DFT results

When Pd on S's site in free-standing monolayer 2H-MoS2 is calculated with r²SCAN+rVV10 (remark: a lower bound, as the guest's own compounds aren't counted; not checked against measurements), the formation energy when neutral (Mo-rich, with Pd from fcc Pd) is 1.46 eV and the formation energy when neutral (S-rich, with Pd from fcc Pd) is 2.84 eV. When S-site Cr in free-standing 2H-WS2 single layer is calculated with r²SCAN+rVV10 (remark: a lower bound, as the guest's own compounds aren't counted; not checked against measurements), the formation energy when neutral (W-rich, with Cr from bcc Cr) is 2.89 eV and the formation energy when neutral (S-rich, with Cr from bcc Cr) is 4.17 eV.